{"formula": "Sr₂HfS₄(100) slab", "sg": "Pbam", "case": "14.6 Å thick", "xc": "rev-vdW-DF2", "remark": "doubtful: it includes the strain energy of another functional's geometry", "surface energy σ [J/m^2]": 1.01}
{"formula": "PrCu₂Si₂(100) slab", "sg": "I4/mmm", "case": "4.0 Å thick", "xc": "DFT-PBEsol", "surface energy σ [J/m^2]": 1.70}
{"formula": "HfCo₂Ga₅(100) slab", "sg": "I4/mmm", "case": "9.8 Å thick", "xc": "DFT-r2SCAN", "surface energy σ [J/m^2]": 1.63}
{"formula": "Ir4Cu", "sg": "I4/m", "case": "(101) surface, 9.6 Å film", "xc": "r²SCAN+SOC", "remark": "doubtful: it includes the strain energy of another functional's geometry", "surface energy σ [J/m^2]": 2.94}
{"formula": "SrPo", "sg": "Fm-3m", "case": "(001) surface, 16.9 Å film", "xc": "HISS+SOC", "remark": "doubtful: it includes the strain energy of another functional's geometry", "surface energy σ [J/m^2]": 0.27}
{"formula": "BaMgAu₂Zn₂(101̄0) slab", "sg": "P3̄m1", "case": "11.7 Å thick", "xc": "PET-OMAD-S (machine-learned potential)", "surface energy σ [J/m^2]": 0.94}
{"formula": "BeAg₂SnS₄(100) slab", "sg": "I4̄", "case": "11.3 Å thick", "xc": "DFT-r2SCAN", "surface energy σ [J/m^2]": 0.78}
{"formula": "Ni₂SeTe₂(010) slab", "sg": "P1̄", "case": "10.6 Å thick", "xc": "DFT-HSE06", "remark": "doubtful: it includes the strain energy of another functional's geometry", "surface energy σ [J/m^2]": 0.59}
{"formula": "KO₃I(010) slab", "sg": "P2₁/m", "case": "9.6 Å thick", "xc": "DFT-PBEsol", "surface energy σ [J/m^2]": 0.18}
{"formula": "TiCo(001) slab", "sg": "Cmcm", "case": "7.9 Å thick", "xc": "DFT-PBEsol", "surface energy σ [J/m^2]": 2.47}
{"formula": "TlTaF₆(001) slab", "sg": "Fm3̄m", "case": "9.4 Å thick", "xc": "DFT-HSE06", "surface energy σ [J/m^2]": 0.05}
{"formula": "Rh₂Zn₄GeSi(112̄0) slab", "sg": "P6̄m2", "case": "8.1 Å thick", "xc": "DFT-r2SCAN", "remark": "doubtful: the cells may differ in a second way, such as a distortion that only some of them made, so their differences needn't come from the stated change", "surface energy σ [J/m^2]": 1.29}
{"formula": "SmCuO₂(112̄0) slab", "sg": "R3̄m", "case": "3.6 Å thick", "xc": "DFT-PBEsol", "surface energy σ [J/m^2]": 0.77}
{"formula": "monoclinic wolframite ScNbO₄(110) slab", "case": "11.0 Å thick", "xc": "DFT (LDA)", "remark": "doubtful: it includes the strain energy of another functional's geometry", "surface energy σ [J/m^2]": 1.74}
{"formula": "Y₃ScC₂Se₂(112̄0) slab", "sg": "P3m1", "case": "5.5 Å thick", "xc": "DFT (LDA)", "remark": "doubtful: it includes the strain energy of another functional's geometry", "surface energy σ [J/m^2]": 1.74}
{"formula": "Au₃In₄Sn₂(100) slab", "sg": "I4̄m2", "case": "9.3 Å thick", "xc": "vdW-DF", "remark": "doubtful: it includes the strain energy of another functional's geometry", "surface energy σ [J/m^2]": 0.40}
{"formula": "Zr2AuAl2", "sg": "P4/mbm", "case": "(100) surface, 19.7 Å film", "xc": "WC", "remark": "doubtful: it includes the strain energy of another functional's geometry", "surface energy σ [J/m^2]": 2.06}
{"formula": "Rh₃Si(101) slab", "sg": "I4/mcm", "case": "8.6 Å thick", "xc": "DFT-r2SCAN", "surface energy σ [J/m^2]": 2.07}
{"formula": "Mg₄ZrAg₅(110) slab", "sg": "P4/mmm", "case": "8.9 Å thick", "xc": "AM05", "remark": "doubtful: it includes the strain energy of another functional's geometry", "surface energy σ [J/m^2]": 1.22}
{"formula": "La₃Sb₂S(101̄0) slab", "sg": "P3̄m1", "case": "11.5 Å thick", "xc": "PET-OMat-S (machine-learned potential)", "surface energy σ [J/m^2]": 1.06}
{"formula": "Ba2SrTaO6", "sg": "C2/m", "case": "(010) surface, 12.1 Å film", "xc": "DFT-PBEsol", "surface energy σ [J/m^2]": 0.84}
{"formula": "Ba₄SrZn₅(110) slab", "sg": "P4/mmm", "case": "5.6 Å thick", "xc": "PET-OMAD-S (machine-learned potential)", "surface energy σ [J/m^2]": 0.34}
{"formula": "Ti₂Ag₃(110) slab", "sg": "P4/nmm", "case": "7.1 Å thick", "xc": "DFT-PBEsol", "surface energy σ [J/m^2]": 1.59}
{"formula": "NbMoSi(101̄0) slab", "sg": "P6̄2m", "case": "6.0 Å thick", "xc": "r²SCAN+SOC", "surface energy σ [J/m^2]": 2.84}
{"formula": "AuSnAs", "sg": "C2", "case": "(100) surface, 13.3 Å film", "xc": "DFT-PBEsol", "surface energy σ [J/m^2]": 0.44}
{"formula": "Ni₂Au₃CuSn₆(112̄0) slab", "sg": "P3̄1m", "case": "7.2 Å thick", "xc": "DFT-PBEsol", "surface energy σ [J/m^2]": 0.96}
{"formula": "BeCdSSe", "sg": "P3m1", "case": "(11-20) surface, 13.3 Å film", "xc": "HISS", "remark": "doubtful: it includes the strain energy of another functional's geometry", "surface energy σ [J/m^2]": -0.07}
{"formula": "BaCuAs(100) slab", "sg": "I4₁md", "case": "6.6 Å thick", "xc": "DFT-PBEsol", "surface energy σ [J/m^2]": 0.94}
{"formula": "HfNb₂P(010) slab", "sg": "Cmcm", "case": "4.9 Å thick", "xc": "r²SCAN+SOC", "remark": "doubtful: it includes the strain energy of another functional's geometry", "surface energy σ [J/m^2]": 2.36}
{"formula": "Au₆AgIn₂(100) slab", "sg": "P4₂/mnm", "case": "8.9 Å thick", "xc": "vdW-DF-cx", "remark": "doubtful: it includes the strain energy of another functional's geometry", "surface energy σ [J/m^2]": 1.41}
{"formula": "Ca₃Zn₄(010) slab", "sg": "Immm", "case": "4.4 Å thick", "xc": "TM", "remark": "doubtful: it includes the strain energy of another functional's geometry", "surface energy σ [J/m^2]": 0.93}
{"formula": "Pd₃Cu₂(101) slab", "sg": "P4/mmm", "case": "10.8 Å thick", "xc": "SG4", "remark": "doubtful: it includes the strain energy of another functional's geometry", "surface energy σ [J/m^2]": 1.94}